- interstitial O near the interface of amorphous HfO2 on amorphous InGaZnO4, 4.5 Å into the amorphous InGaZnO4 from interface 2, bonded to 2 O at charge +2, bonded to 1 In + 2 Zn at charge -2: HSE06 (remark: one site in one model; not converged with the cell's size; its depth differs with its charge; this method missed its lab check) effective correlation energy U_eff at charge state 0 0.43 eV
- SiH3CH3 adsorbed on Si-terminated tetragonal MoSi2(112) precovered with 16.9 F per nm², 1.24 nm² cell: rev-vdW-DF2 (remark: the surface itself rearranges; the layer has a lower arrangement that the search missed; may include a further rebuilding of the surface) net charge of the adsorbed species by Bader analysis 0.02 e, work function shift upon adsorption 0.03 eV, highest adsorbate normal-mode frequency (harmonic approximation) 3040 1/cm
- m-hafnium dioxide, F–Sc complex (FO–ScHf), ground-state structure at each charge state q: HSE06 (remark: the supercell may bias an open shell's anisotropy; not checked against measurements) hydrostatic strain-induced shift in formation energy for charge state q = -1 at ΔV/V = -1.5%, with E_F at the valence band maximum 58 meV, hydrostatic strain-induced shift in formation energy for charge state q = -1 at ΔV/V = +1.5%, with E_F at the valence band maximum -36 meV, formation energy at -2% (001) biaxial strain relative to the unstrained crystal, charge state -1, Fermi level at the valence band maximum 97 meV, formation energy at +2% (001) biaxial strain relative to the unstrained crystal, charge state -1, Fermi level at the valence band maximum -101 meV, strain-induced shift in formation energy for charge state q = -1 with E_F at the valence band maximum, uniaxial stress along [100], ε = -1% 72 meV, strain-induced shift in formation energy for charge state q = -1 with E_F at the valence band maximum, uniaxial stress along [100], ε = +1% -70 meV
- isolated Nb adatom at the A-type step (square microfacet) of Ir(111): r2SCAN+rVV10 adatom energy at the step bottom relative to the terrace -1.529 eV
- Fe segregated at the Σ5 (210)[001] symmetric tilt grain boundary in fcc Cu, Cu-site substitution at the loosest site, GB area per solute 0.86 nm²: r2SCAN (remark: this method missed its lab check) E_seg relative to a substitutional site in bulk Cu (negative if bound) -0.09 eV
- tantalum mononitride (TaN) in P-62m, No. 189, iridium impurity atoms dissolved, chemical potentials bounded by the elemental phases or spontaneous vacancy formation, competing compounds not considered: RPBE on r2SCAN geometries (remark: the same calculation in r2SCAN missed its lab check; may not be converged with the cell's size; this route is in doubt) Ta-rich equilibrium activation enthalpy of diffusion via V_Ta, with its most stable site as the zero of energy 5.28 eV, equilibrium E_a for Ta-vacancy-assisted diffusion from the ground-state site, N-rich 3.31 eV
- rutile stannic oxide, Ta–vacancy complex (TaSn–VSn), charge -2, spin 1/2, about C1 symmetry, nucleus: Sn with 6 O at 1.93 to 2.12 Å, 2.1 Å from the atom with the most spin: HSE06 (remark: the isotropic part lacks core polarization) A(¹¹⁹Sn) principal value (smallest in magnitude) 146 MHz, ¹¹⁹Sn hyperfine A-tensor eigenvalue with the second-largest absolute value 147 MHz, tin-119 hyperfine tensor eigenvalue with the largest absolute value 165 MHz
- InGaZnO4 in P2/m, Al on Ga's site next to a vacancy of Zn, with its cations ordered, net spin 1 μB at charge -1 and 0 μB at charge -2: r2SCAN + one-dimensional multiphonon theory with HSE06 coupling (remark: one charge is never the lowest (negative U); such values missed their lab check badly, and real capture can be far faster) electron-capture cross section of the -1 charge state at room temperature, direct multiphonon process 5.9e-22 cm²
- ferroelectric LiTaO3 in R3c, P on Ta's site: r2SCAN nearest-neighbour P–O distance, charge state -2 1.65 Å, magnitude of the P displacement from its lattice site for defect charge -2 0.42 Å
- α-phase Al2O3(0001) surface after hydroxylation, with an areal density of bridging OH of 15.3 nm⁻², reaction O-AlMe(OiPr)* + H2O2 → O-Al(OMe)(OiPr)* + H2O (oxidant's insertion; following O-H* + AlMe2(OiPr) → O-AlMe(OiPr)* + CH4; the grafted Al is bonded to one O and one OH of the surface), surface supercell of 1.37 nm²: r2SCAN+rVV10 zero-point vibrational contribution to the activation energy out of the adsorbed precursor state -0.06 eV, ZPE correction to the transition state energy, referenced to the separated reactants 0.02 eV, zero-point energy correction to the adsorption energy before reaction 0.08 eV, difference in zero-point energy between the separated products and the separated reactants (products minus reactants) 0.04 eV
- H_i near the interfaces of the HfO2/SiO2/Si(110) stack, 0.1 Å into the Si from interface 1, the upper (110) face of Si against SiO2, bonded to 1 O at charge +1, bonded to 1 Si at charge -1: r2SCAN (remark: one site in one model; shallow levels aren't counted; its depth differs with its charge) q(E_F = E_VBM), Si 1 e, q at E_F = E_CBM of Si -1 e
- wurtzite AlN in P63mc, Be on Al's site next to Ge on Al's site, charge +1, spin 1/2, about C1 symmetry, nucleus: N with 4 Al at 1.89 to 1.90 Å, 2.88 Å from the atom with the most spin: HSE06 ¹⁴N HFC principal value A_ii (lowest in magnitude) 1.09 MHz, ¹⁴N principal hyperfine coupling constant (middle by magnitude) 1.13 MHz, A(¹⁴N) principal value (largest in magnitude) 8.64 MHz, core contribution to A_iso(¹⁴N) -2.34 MHz
- rutile germanium oxide, Zn dopant on a Ge site (ZnGe), charge 0, spin 1, about Cs symmetry, nucleus: O with 2 Ge at 1.82 to 1.87 Å and 1 Zn at 1.94 Å, 2.52 Å from the atom with the most spin: HSE06 isotropic part of the ¹⁷O hyperfine tensor -15.1 MHz, ¹⁷O anisotropic HFCC A_aniso (A∥ = A_iso + 2A_aniso) -11.9 MHz, quadrupolar coupling constant χ of oxygen-17 8.60 MHz, asymmetry parameter of the electric-field-gradient (EFG) tensor 0.17, integrated spin magnetization in the atom's Voronoi volume 0.144 electrons, PAW-sphere s spin population of the atom 0.005 electrons
- clean Mo(110), band of the bend of OH bonded to three Mo (the higher in wavenumber of 2 such; one mode per cell) at the reacting site after the step H2O → OH* + H* (H2O dissociates at a bond to H), simulation cell of 1.1 nm²: rev-vdW-DF2 (remark: not checked against measurements; the product may have lower forms) I_IR per cell (E ⊥ surface) 0.1 km/mol
- hexagonal La2O3(0001) hydroxylated to 10.0 OH groups per nm², band of the bend of OH bonded to Hf and two La (the 2nd highest in wavenumber of 3 such; one mode per cell) at the reacting site after the step O-H* + HfCl4 → O-HfCl3* + HCl, simulation cell of 1.2 nm²: rev-vdW-DF2 (remark: such values missed their lab check in r2SCAN+rVV10; one of several forms of this termination; the product may have lower forms) harmonic normal-mode frequency 786 1/cm
- gas-phase dissociative ionization e⁻ + CoCp(CO)(py) → Co(CO)(py) + Cp⁺ + 2 e⁻, py: pyridine: PBE0-D3(BJ)//ωB97X-D3(BJ) (remark: not checked against measurements; a ground state's spin is unsure) minimum energy thermochemically required for the reaction at 0 K 11.05 eV
- titanium monocarbide (TiC) in Fm-3m, No. 225, V_Ti–O complex, V_Ti-trapped O, 5 Ti/2 C coordination, host C relaxed away from lattice sites, V_Ti formation counted, referenced to O2(g) and pure Ti: RPBE on rescaled r2SCAN geometries (remark: not checked against measurements) dissolution energy neglecting zero-point vibrations 1.19 eV, ZPE-corrected solution energy (ZPE from r2SCAN) 1.23 eV
- cyclic surface species cyclo[CH2CH2CH2CH2CHCH] on the mixed silicon/titanium-terminated Ti5Si3(0001) face: optB88-vdW//rev-vdW-DF2 (remark: the same calculation in rev-vdW-DF2 missed its lab check; the program warned about an electronic state) E_ads (negative if bound) -1.77 eV, formation energy referenced to gas-phase CH4 and H2 3.44 eV
- wurtzite ZnO in P63mc, In on Zn's site next to interstitial H, net spin 1 μB at charge +1 and 0 μB at charge 0, in a metastable form at charge 0: HISS + one-dimensional multiphonon theory with HSE06 coupling (remark: one charge is never the lowest (negative U); the pair isn't bound at some charges; near or past the s-wave limit, so it only shows fast capture; such values missed their lab check badly, and real capture can be far faster) electron-capture cross section of the +1 charge state at room temperature, direct multiphonon process 1.8e-12 cm²
- W2C in P-31m, Re on W's site: PBEsol on r2SCAN geometries (remark: not checked against measurements) solution energy of Re relative to bulk Re and bulk W 0.53 eV
- gas-phase formation of Pt(CH3CH2O)F5 and HF from PtF6 and CH3CH2OH by protonolysis: ωB97X-D3(BJ) length of the newly formed Pt–O bond in the first product 1.99 Å, Mayer bond order (MBO) of the newly formed Pt–O bond in the first product 0.62, Hirshfeld charge q(Pt) in the first product 0.91 e, new H–F bond length in the second product 0.93 Å, Mayer bond order of the second product's new hydrogen–fluorine bond 0.97
- SrTiO3 with an amorphous structure, reaction Sr-O + H2 → Sr-H + H-O of one molecule with one Sr-O bond, mean value for 3 representative bonds: r2SCAN on r2SCAN+rVV10 geometries (remark: the same calculation in r2SCAN+rVV10 missed its lab check on reaction energies; a learned potential made the glass; the search is unsure in glasses with a metal; reducing the cations instead may be far more favourable; many such bonds gave no path; at some sites the attacked bond doesn't fully break) ΔE_rxn (vs. free molecule + empty glass, negative = favourable) 1.32 eV
- orthorhombic antipolar ZrO2 (space group No. 61, Pbca) containing indium on 6.25% of its cation sites and charge-balancing oxygen vacancies on 1.56% of its O sites, film constrained in plane to the (001) net of the polar phase, biaxially strained by 0%, own lowest-energy orientation, alloy modeled by one Zr30In2O63 SQS: HSE06 on r2SCAN+rVV10 geometries (remark: not checked against measurements) relative energy with respect to the ferroelectric Pca2_1 film -3.1 meV per formula unit
- dissociation of adsorbed CHC into adsorbed C2 and H on F-precovered Ru(0001) (11.8 F atoms per nm²), A = 1.02 nm²: optB88-vdW//rev-vdW-DF2 (remark: not checked against measurements; the layer rearranges into a higher form than its reference, and a lower one may exist) reaction energy E_rxn, non-interacting separate adsorbates 1.37 eV
- amorphous Si2N2O slab with 1.7 NH2/nm², 3.4 OH/nm² and 3.4 NH/nm² on its surface, C atom (bonded to O and 2 C, and to N of the surface) of intact adsorbed hexafluoroacetylacetone (enol), areal coverage of 0.85 per square nanometer: r2SCAN on r2SCAN+rVV10 geometries (remark: one small patch, and a learned potential made the glass; the surface is metastable, as it has a lower form; at best metastable, as a reacted form is lower) ground-state q_Bader(C) 0.89 e, atoms-in-molecules (AIM) charge on C with the core vacancy present and its charge counted -0.21 e, number of electrons gained by the adsorbate on core-hole formation from Bader analysis, which overestimates the charge transfer 0.55
- a single Na adatom on W(100): r2SCAN+rVV10 (remark: this method missed its lab check on barriers; the program warned about an electronic state; the slab's magnetism may be an artefact) activation energy for adatom hopping in the second easiest direction 0.128 eV
- the product complex of the gas-phase protolysis Sn(N(CH3)2)4 + N2H4 → Sn(N(CH3)2)3(NH2NH) + HN(CH3)2, singlet: ωB97X-D3(BJ) d(Sn–N) for the bond broken by the reaction 2.44 Å, Mayer bond order of the Sn–N bond broken in the reaction 0.36, d(H–N) for the bond broken by the reaction 2.66 Å, Mayer bond order of the H–N bond broken in the reaction 0.00, Sn–N separation for the bond created by the reaction 2.04 Å, Mayer bond index of the Sn-N bond that the reaction creates 0.91
- reaction Al(CH3)2Cl* → Al(CH3)2* + Cl* on Al-terminated RuAl(100) precovered with 1.9 tmm per nm², 1.07 nm² cell, tmm: trimethylenemethane: harmonic transition-state theory on rev-vdW-DF2 (remark: this method missed its lab check on clean surfaces' barriers; the barrier may be too high, as the path starts above the reactants' lowest state; the program warned about an electronic state; may be too fast, as any rise to the separated fragments isn't counted) 200 °C forward rate constant, log10(k/s⁻¹) 4.0, 300 °C forward rate constant, log10(k/s⁻¹) 5.4, 400 °C forward rate constant, log10(k/s⁻¹) 6.4, log10 of the reactive sticking coefficient at 300 °C, neglecting site blocking by the layer 0.0
- bare β-Si3N4(0001), C atom (in C2H5Ga; bonded to 3 H and C) of reacted GaEt3 (split into C2H5Ga (on N) and 2 × C2H5 (on Si)), coverage 0.67 per nm²: r2SCAN on r2SCAN+rVV10 geometries (remark: the surface is metastable, as it has a lower form; other products may be lower) ground-state q_Bader(C) -0.09 e, atoms-in-molecules (AIM) charge on C with the core vacancy present and its charge counted -1.08 e, number of electrons gained by the adsorbate on core-hole formation from Bader analysis, which overestimates the charge transfer 0.25
- SiHF3 on the (100) surface of rhodium: detailed balance with unit sticking on optB88-vdW//rev-vdW-DF2 (remark: the same calculation in rev-vdW-DF2 missed its lab check on binding energies; some starts fell apart, so it may be short-lived) log₁₀ of the desorption rate coefficient in s⁻¹ at 200 °C 12.4, log₁₀ of the desorption rate coefficient in s⁻¹ at 300 °C 12.8, log₁₀ of the desorption rate coefficient in s⁻¹ at 400 °C 13.0
- alpha-cristobalite SiO2 (101) surface, single silanol coverage 4.9 /nm², reaction O-Fe(C5H5)* + H2O → O-Fe(OH)* + CpH (co-reactant's ligand exchange; following O-H* + FeCp2 → O-Fe(C5H5)* + CpH; the grafted Fe is bonded to one O and one OH of the surface), surface supercell of 1.63 nm²: RPBE//r2SCAN+rVV10 (remark: r2SCAN+rVV10 missed its lab check on barriers) energy barrier from a local minimum to a saddle point, largest along the path 0.82 eV, ΔE‡ measured from the infinitely separated reactants 0.37 eV, E_a,rev (from an intermediate) 1.09 eV, overall energy barrier including desorption (largest rise from any state to a later one) 0.93 eV
- amorphous Ga-Zn mixed oxide with a molar Ga-to-Zn ratio of 1:5, Ga atom (neighbours O at 1.81, 1.82 and 1.83 Å; H at 1.65 Å; nearest metal Zn at 2.89 Å; 1.65 Å from the defect) at an O vacancy holding two H (charge 0; as two H on metals; the missing O was bonded to 1 Ga and 3 Zn; nearest metals Ga at 1.8 Å, Zn at 2.0 Å, Zn at 2.7 Å, Zn at 2.8 Å and Zn at 3.1 Å): HSE06 ΔSCF on r2SCAN geometries (remark: not checked against measurements; a learned potential made the glass) Ga 2p XPS binding energy shift vs. the mean over Ga atoms in the defect-free film -0.12 eV